DFT results

At the GGA-PBEsol level, MnVSb₂Br₂ (Pm) (lattice parameters set to MnVAs₂Br₂ values) shows a net magnetic moment of 0.32 μB/atom. According to PW91, HfNb (Cmmm) (remark: doubtful: it includes the strain energy of another functional's geometry) has an energy relative to the CuPt type structure of -95.67 meV/atom.